amorphous form of InGaZnO₄, In atom (bonded to 5 O; 3.20 Å from the defect) at an O vacancy holding two H (charge 0; as two H on metals; the missing O was bonded to 1 Ga and 3 Zn; nearest metals Zn at 1.7 Å, Zn at 1.9 Å, Zn at 2.5 Å, Ga at 3.1 Å and In at 3.4 Å) | LAK on r²SCAN geometries (remark: such values missed their lab check, which had only other elements; a learned potential made the glass) | quadrupole coupling constant C_Q of ¹¹⁵In -90 MHz
single adatom of Ru at a step of type A (square microfacet) on Ru(0001), its edge row having Mg in every third site | transition-state theory on r²SCAN+rVV10 with PBEsol's prefactor (remark: this method missed its lab check on barriers; the adatom is metastable, as it's lower once it enters or rearranges the surface; the slab's magnetism may be an artefact; the added element's arrangement is assumed) | step-edge diffusion hop rate per path along the lower side of the step at 25 °C 3.6e-13 s⁻¹ | step-edge diffusion hop rate per path along the lower side of the step at 100 °C 4.2e-08 s⁻¹ | step-edge diffusion hop rate per path along the lower side of the step at 250 °C 0.025 s⁻¹ | step-edge diffusion hop rate per path along the lower side of the step at 400 °C 39 s⁻¹
polar Pca2₁ phase of HfO₂ with 12.5 cat.% Al and compensating vacancies on 3.12% of O sites, (001) film at +2% biaxial strain, one quasi-random Hf28Al4O62 cell | r²SCAN+rVV10 (remark: not checked against measurements; a more distorted form of the stress-free polar phase is lower) | lattice parameter a 5.353 Å | lattice constant b 5.073 Å | cell parameter c 4.977 Å
Ru segregated at the Σ9 (114)[11̄0] symmetric tilt grain boundary in bcc Mo, most stable site, one solute atom per 0.84 nm² | r2SCAN | nearest Mo neighbour distance from the Ru solute 2.50 Å | Bader partial charge of the Ru impurity atom -1.05 e | Ru solute Voronoi volume 14.7 Å3
ZnF2(110), reaction ZnBr* + F* + HBr(g) → ZnBr2* + HF(g) at a top Zn atom (originally bonded to 5 F), 1.65 nm² cell | RPBE//r²SCAN+rVV10 (remark: not checked against measurements) | ΔE of ligand uptake 0.04 eV
hydroxylated (1̄11) face of monoclinic-phase HfO₂ bearing 2.3 terminal and 2.3 bridging OH groups per square nanometer, surface O atom (bonded to Hf, and to Hf of the adsorbate; accepting an H bond from O; level with the adsorbate-free surface's top heavy atom) beside the adsorbed product of the step O-Hf(NMe2)3* + O3 → O-Hf(NMe2)2(NMeCH2-OOOH)* (earlier: Hf(NMe2)4 binds at O-H and loses NMe2 as HNMe2), coverage 0.76 per nm² | r²SCAN+rVV10 (remark: the product may have lower forms) | d_O-Hf 2.03 Å | d(O–Hf_ads) 1.94 Å | accepted H-bond length (H···acceptor, O donor) 1.90 Å
PbTe (Fm-3m), (110) surface, 16.2 Å slab, with a stepped cut in a cell of 6.54 × 9.24 Å, for the Pb atom 2.23 Å below the outermost atom | r2SCAN | Bader charge 0.74 e | minimum Pb-Te distance 3.07 Å
gaseous Ga(O)Me⁺, doublet, cation of: methyloxogallium | ωB97X-D3(BJ) | Hirshfeld charge of the gallium atom 0.97 e | Hirshfeld charge of the oxygen atom -0.12 e | charge on the methyl ligand from Hirshfeld population analysis 0.15 e | spin population (Hirshfeld) of the gallium atom 0.06 | spin population (Hirshfeld) of the oxygen atom 0.95 | spin population on the CH₃ ligand from Hirshfeld analysis -0.01
Ni_5 cluster on uncovered β-Mo₂N(001), unreacted with the surface | RPBE (remark: the same calculation in r2SCAN+rVV10 missed its lab check; the flat form isn't level) | energy of the heaped or upright form less the flat-lying form 0.44 eV
Al(N(CH₃)₂)2Cl adsorbed on a (110)-oriented, aluminum-terminated Al₃Ti substrate | detailed balance with unit sticking on rev-vdW-DF2 (remark: this method missed its lab check on binding energies) | base-10 logarithm of the desorption rate constant in s⁻¹ at 200 °C -9.4 | base-10 logarithm of the desorption rate constant in s⁻¹ at 300 °C -4.4 | base-10 logarithm of the desorption rate constant in s⁻¹ at 400 °C -0.8
surface reaction Co(CH₃)Cl(ads) + H(ads) → CoCl(ads) + CH₄(ads) on Al/Co-terminated CoAl(110) | harmonic transition-state theory on r²SCAN+rVV10//rev-vdW-DF2 (remark: the same calculation in rev-vdW-DF2 missed its lab check on barriers; the energy of spin polarization is rev-vdW-DF2's; the saddle is only one stage's, and another may be higher; DFT didn't follow the whole path; the slab's lower magnetic state isn't used) | common logarithm of the rate constant of the forward reaction in s⁻¹ per site, at 200 °C and unit coverages 5.4 | common logarithm of the rate constant of the forward reaction in s⁻¹ per site, at 300 °C and unit coverages 6.9 | common logarithm of the rate constant of the forward reaction in s⁻¹ per site, at 400 °C and unit coverages 7.9
α-quartz SiO2(0001) with 9.7 geminal silanols per nm², etch step (*O)2SiCl2 + Cl2(g) → (*O)SiCl3 + *OCl (Cl2 breaking the Si-O back bond), 1.44 nm² cell | HSE06-D3(BJ)//r²SCAN+rVV10 with a CCSD(T) cluster correction (remark: r2SCAN+rVV10 missed its lab check on barriers; a lower path may exist) | ΔE‡ relative to the adsorbed reactants 3.26 eV | saddle-point energy relative to the separated-reactant asymptote 3.02 eV | activation energy of the reverse reaction 0.55 eV | ΔE‡_overall (maximum of Ej − Ei with state j after state i) 3.26 eV
HfNi4As2 (P42/mnm), r2SCAN structure | r2SCAN | ballistic-limit conductance per cross-sectional area, current crossing the (001) plane 0.732 ×10¹⁵ S/m² | ballistic-limit conductance per cross-sectional area, current crossing the (100) plane 0.554 ×10¹⁵ S/m² | ballistic-limit conductance per cross-sectional area, current crossing the (110) plane 0.556 ×10¹⁵ S/m² | ballistic-limit conductance per cross-sectional area, current crossing the (101) plane 0.696 ×10¹⁵ S/m² | ballistic-limit conductance per cross-sectional area, current crossing the (111) plane 0.667 ×10¹⁵ S/m²
aqueous conversion of [Cd(HPO4)(H2O)5] (distorted octahedral, singlet, ligand bound by 1 phosphoryl O, protonated at phosphoryl O) to [Cd(HPO4)(H2O)4] (trigonal bipyramidal, singlet, ligand bound by 1 phosphoryl O, protonated at phosphoryl O), balanced by liquid water; ligand, in any protonation state: phosphate | PBE0-D3(BJ)/SMD//B3LYP-D4 with no outer waters (remark: not checked against measurements) | standard-state Gibbs free energy change (25 °C) -9.4 kJ/mol
amorphous In-Ga-Zn oxide (In:Ga:Zn = 1:3:2), O atom (bonded to 1 In, 1 Ga and 2 Zn; 3.97 Å from the defect) at an O vacancy (charge +2; the missing O was bonded to 1 In, 1 Ga and 1 Zn; nearest metals Zn at 2.4 Å, In at 2.9 Å, Ga at 3.2 Å, Ga at 3.3 Å and Ga at 3.4 Å) | r2SCAN (remark: not checked against measurements; a learned potential made the glass; without the cell's charged background, about 0.2 eV higher per unit of positive charge; with the core hole its sign may differ) | O 1s XPS binding energy shift (initial-state approximation) referenced to the mean of all O sites in the defect-free film -0.14 eV | defect-induced initial-state shift in the O 1s binding energy of the same atom 0.04 eV
the gas-phase ion-pair formation e⁻ + Rh(CO)4 → Rh(CO)3⁻ + CO⁺ + e⁻ | r²SCAN-D4//ωB97X-D3(BJ) (remark: not checked against measurements) | 0 K thermochemical threshold energy 12.50 eV